First-principles data

| Formula | Space group | Case | Theory | Remark | Result |
|---|---|---|---|---|---|
| wurtzite BeO | No. 186 | Be-site B next to O-site F, charge 0, C1 symmetry, atom: the defect's B, with 3 O and 2 Be as neighbours | DFT-r2SCAN | - | single-atom (Einstein) wavenumber (stiffest axis, with all other atoms held) 928 cm-1; single-atom (Einstein) wavenumber (middle axis, with all other atoms held) 742 cm-1; single-atom (Einstein) wavenumber (softest axis, with all other atoms held) 666 cm-1 |
| HfSiO4 | I41/amd | F on O's site next to a vacancy of O, charge +3, C1 symmetry, atom: the defect's F, with 2 Hf and 2 O as neighbours | HSE06 at r2SCAN's lattice | - | single-atom (Einstein) wavenumber (stiffest axis, with all other atoms held) 442 cm-1 |
| hexagonal La2O3 | P-3m1 | interstitial H next to interstitial O, charge -1, at a 6-fold site of O, C2h symmetry, atom: the defect's O, with 1 H, 3 La and 2 O as neighbours | DFT-r2SCAN | the structure may be metastable in r2SCAN | single-atom (Einstein) wavenumber (stiffest axis, with all other atoms held) 581 cm-1; single-atom (Einstein) wavenumber (middle axis, with all other atoms held) 457 cm-1; single-atom (Einstein) wavenumber (softest axis, with all other atoms held) 372 cm-1 |
| 4H-SiC | No. 186 | C-site S next to C-site S, 4H polytype, charge +1, Cs symmetry, atom: the defect's S, with 4 Si as neighbours | DFT-r2SCAN | - | single-atom (Einstein) wavenumber (stiffest axis, with all other atoms held) 417 cm-1; single-atom (Einstein) wavenumber (middle axis, with all other atoms held) 403 cm-1; single-atom (Einstein) wavenumber (softest axis, with all other atoms held) 381 cm-1 |
| cadmium telluride CdTe | - | Te-site P next to Te-site P, charge +1, C2v symmetry, atom: one of the defect's two P, with 1 P and 3 Cd as neighbours | DFT-r2SCAN | - | single-atom (Einstein) wavenumber (stiffest axis, with all other atoms held) 345 cm-1; single-atom (Einstein) wavenumber (middle axis, with all other atoms held) 268 cm-1; single-atom (Einstein) wavenumber (softest axis, with all other atoms held) 190 cm-1 |
| Si2N2O | Cmc21 | Al on Si's site next to P on Si's site, charge 0, C1 symmetry, atom: the defect's P, with 1 O and 3 N as neighbours | DFT-r2SCAN | - | single-atom (Einstein) wavenumber (stiffest axis, with all other atoms held) 747 cm-1; single-atom (Einstein) wavenumber (middle axis, with all other atoms held) 649 cm-1; single-atom (Einstein) wavenumber (softest axis, with all other atoms held) 642 cm-1 |
| zinc-blende GaP | F-43m | O on P's site next to interstitial H, charge +2, Cs symmetry, atom: the defect's H, with 1 O as neighbours | DFT-r2SCAN | - | single-atom (Einstein) wavenumber (stiffest axis, with all other atoms held) 3474 cm-1; single-atom (Einstein) wavenumber (middle axis, with all other atoms held) 969 cm-1; single-atom (Einstein) wavenumber (softest axis, with all other atoms held) 556 cm-1 |
| bixbyite In2O3 | - | In-site Si next to an O self-interstitial, charge +2, C1 symmetry, atom: the defect's Si, with 6 O as neighbours | DFT-r2SCAN | - | single-atom (Einstein) wavenumber (stiffest axis, with all other atoms held) 548 cm-1; single-atom (Einstein) wavenumber (middle axis, with all other atoms held) 431 cm-1; single-atom (Einstein) wavenumber (softest axis, with all other atoms held) 395 cm-1 |
| monoclinic ZrO2 | P21/c | interstitial F, charge -1, C1 symmetry, atom: the defect's F, with 3 Zr and 6 O as neighbours | RPBE at r2SCAN's lattice | - | single-atom (Einstein) wavenumber (stiffest axis, with all other atoms held, 72-site cell, one k-point) 436 cm-1 |
| h-BN | - | N-on-B antisite next to a missing B atom, at the measured lattice, charge 0, Cs symmetry, atom: the defect's N, with 3 N as neighbours | DFT-r2SCAN | - | single-atom (Einstein) wavenumber (stiffest axis, with all other atoms held) 1223 cm-1; single-atom (Einstein) wavenumber (middle axis, with all other atoms held) 939 cm-1; single-atom (Einstein) wavenumber (softest axis, with all other atoms held) 615 cm-1 |
| cubic Sc2O3 | - | missing O atom next to the H interstitial, charge +1, C1 symmetry, atom: the defect's H, with 4 Sc and 4 O as neighbours | DFT-r2SCAN | the H fills the vacancy | single-atom (Einstein) wavenumber (stiffest axis, with all other atoms held) 1140 cm-1; single-atom (Einstein) wavenumber (middle axis, with all other atoms held) 943 cm-1; single-atom (Einstein) wavenumber (softest axis, with all other atoms held) 853 cm-1 |
| gallium nitride GaN | - | N self-interstitial next to a N self-interstitial, charge +1, C1 symmetry, atom: the other of the defect's two N, with 2 N and 1 Ga as neighbours | DFT-r2SCAN | - | single-atom (Einstein) wavenumber (stiffest axis, with all other atoms held) 1041 cm-1; single-atom (Einstein) wavenumber (middle axis, with all other atoms held) 909 cm-1; single-atom (Einstein) wavenumber (softest axis, with all other atoms held) 343 cm-1 |
| C | No. 227 | substitutional Sn impurity next to a C self-interstitial, charge -1, Cs symmetry, atom: the defect's C, with 3 C as neighbours | DFT-r2SCAN | the defect has a further local mode, which wasn't calculated | single-atom (Einstein) wavenumber (stiffest axis, with all other atoms held) 1484 cm-1; single-atom (Einstein) wavenumber (middle axis, with all other atoms held) 1316 cm-1; single-atom (Einstein) wavenumber (softest axis, with all other atoms held) 574 cm-1 |
| MgO | Fm-3m | B on Mg's site next to Ti on Mg's site, charge +3, Cs symmetry, atom: the defect's B, with 3 O and 3 Mg as neighbours | DFT-r2SCAN | - | single-atom (Einstein) wavenumber (stiffest axis, with all other atoms held) 1019 cm-1; single-atom (Einstein) wavenumber (middle axis, with all other atoms held) 1005 cm-1; single-atom (Einstein) wavenumber (softest axis, with all other atoms held) 661 cm-1 |
| Si | - | substitutional Au impurity next to the Li interstitial, charge -1, Cs but nearly C3v symmetry, atom: the defect's Li, with 1 Au and 9 Si as neighbours | PBEsol at r2SCAN's lattice | - | single-atom (Einstein) wavenumber (stiffest axis, with all other atoms held, 64-site cell, one k-point) 446 cm-1 |
| hafnium zirconium oxide HfZrO4 | No. 7 | O-site C next to O-site N, polar orthorhombic phase, Hf and Zr in alternate (001) planes, charge +3, at a 4-fold site of O and a 3-fold site of O, C1 symmetry, atom: the defect's N, with 1 C, 2 Hf, 2 Zr and 4 O as neighbours | DFT-r2SCAN | the structure may be metastable in r2SCAN | single-atom (Einstein) wavenumber (stiffest axis, with all other atoms held) 1009 cm-1; single-atom (Einstein) wavenumber (middle axis, with all other atoms held) 632 cm-1; single-atom (Einstein) wavenumber (softest axis, with all other atoms held) 401 cm-1 |
| zinc-blende InP | F-43m | O on P's site next to interstitial H, charge +2, Cs symmetry, atom: the defect's O, with 1 H and 2 In as neighbours | DFT-r2SCAN | the structure may be metastable in r2SCAN | single-atom (Einstein) wavenumber (stiffest axis, with all other atoms held) 896 cm-1; single-atom (Einstein) wavenumber (middle axis, with all other atoms held) 340 cm-1; single-atom (Einstein) wavenumber (softest axis, with all other atoms held) 216 cm-1 |
| aluminum nitride AlN | - | Al-site B next to N-site S, charge -1, Cs symmetry, atom: the defect's B, with 3 N and 2 Al as neighbours | PBEsol at r2SCAN's lattice | - | single-atom (Einstein) wavenumber (stiffest axis, with all other atoms held, 72-site cell, one k-point) 628 cm-1 |
| quartz-type GeO2 | - | Ge-site Hf next to the H interstitial, charge +1, C1 symmetry, atom: the defect's H, with 1 O as neighbours | DFT-r2SCAN | - | single-atom (Einstein) wavenumber (stiffest axis, with all other atoms held) 2762 cm-1; single-atom (Einstein) wavenumber (middle axis, with all other atoms held) 1216 cm-1; single-atom (Einstein) wavenumber (softest axis, with all other atoms held) 868 cm-1 |
| ZrSiO4 | I41/amd | N on O's site next to P on Si's site, charge -2, Cs symmetry, atom: the defect's N, with 1 P, 2 Zr and 2 O as neighbours | DFT-r2SCAN | - | single-atom (Einstein) wavenumber (stiffest axis, with all other atoms held) 993 cm-1; single-atom (Einstein) wavenumber (middle axis, with all other atoms held) 635 cm-1; single-atom (Einstein) wavenumber (softest axis, with all other atoms held) 324 cm-1 |
| gallium arsenide GaAs | - | As-on-Ga antisite next to As-site C, charge +1, C3v symmetry, atom: the defect's C, with 1 As and 3 Ga as neighbours | DFT-r2SCAN | - | single-atom (Einstein) wavenumber (stiffest axis, with all other atoms held) 503 cm-1; single-atom (Einstein) wavenumber (middle axis, with all other atoms held) 503 cm-1; single-atom (Einstein) wavenumber (softest axis, with all other atoms held) 481 cm-1 |
| calcium fluoride CaF2 | No. 225 | F self-interstitial next to the H interstitial, charge 0, C3v symmetry, atom: the defect's F, with 1 H, 8 F and 3 Ca as neighbours | DFT-r2SCAN | - | single-atom (Einstein) wavenumber (stiffest axis, with all other atoms held) 737 cm-1; single-atom (Einstein) wavenumber (middle axis, with all other atoms held) 307 cm-1; single-atom (Einstein) wavenumber (softest axis, with all other atoms held) 305 cm-1 |
| o-HfO2 | No. 29 | O-site C next to Hf-site Sr, charge -1, at a 3-fold site of O, C1 symmetry, atom: the defect's C, with 1 O, 3 Hf and 1 Sr as neighbours | DFT-r2SCAN | - | single-atom (Einstein) wavenumber (stiffest axis, with all other atoms held) 806 cm-1; single-atom (Einstein) wavenumber (middle axis, with all other atoms held) 659 cm-1; single-atom (Einstein) wavenumber (softest axis, with all other atoms held) 405 cm-1 |
| aluminum arsenide AlAs | - | Al-site Si next to a missing Al atom, charge -2, Cs symmetry, atom: the defect's Si, with 4 As as neighbours | PBEsol at r2SCAN's lattice | - | single-atom (Einstein) wavenumber (stiffest axis, with all other atoms held, 64-site cell, one k-point) 346 cm-1 |